Simulation summary

crystal; space group; system; theory; remark; effective mass of electrons [mₑ]; experiment
Hf2ZrSnS8; I-42m; -; PBE; -; 0.63; -
HSnPO3; -; two-dimensional structure, +2.25% uniaxial strain in its plane, at right angles to a shortest lattice vector, other dimensions held; r²SCAN; doubtful; 2.12; -
Cu3NbSe2S2; Cmm2; -0.5% biaxial strain in the (001) plane; PBE; doubtful; 1.18; -
KBiTi2O6; P4/mmm; at 10 GPa; r²SCAN; doubtful; 0.71; -
2H-SiC; P63mc; +0.75% biaxial strain in the (0001) plane; r²SCAN; -; 0.35; unstrained SiC (phase not stated): electron mass = 0.6 m_e
beta-Si3N4; P6_3/m; +1.5% shear strain between [11-20] and [1-100]; PBEsol; -; 0.50; Si3N4 (amorphous): electron mass = 0.5 m_e (film, approximate value)
RbCuTiN2; P-4m2; +3% uniaxial strain along [100], other dimensions held; r²SCAN; -; 0.44; -
GaAl2SbAs2; I-4m2; -; PBE; -; 0.06; -
demicheleite-(Br) (BiSBr); -; +2% biaxial strain in the (010) plane, other dimensions held; PBE+D3(BJ); -; 0.39; -
BaCaTi2O6; P4/mmm; +3% biaxial strain in the (110) plane; PBE; -; 0.61; -
perovskite CsCdF3; -; -1% biaxial strain in the (001) plane; r²SCAN; -; 0.42; -
Ga5AlSb6; P3m1; at 4.5 GPa; r2SCAN+rVV10; -; 0.11; -
MgZn3O4; Pmm2; -1.6% uniaxial strain along [100]; r²SCAN; -; 0.25; -
Ge3Hf3N8; Pm; -; LDA; -; 0.33; -
W3MoS8; Imm2; +0.75% biaxial strain in the (010) plane; LDA; doubtful; 0.57; -
Te2MoO9; Cmmm; -; TPSS; -; 0.36; -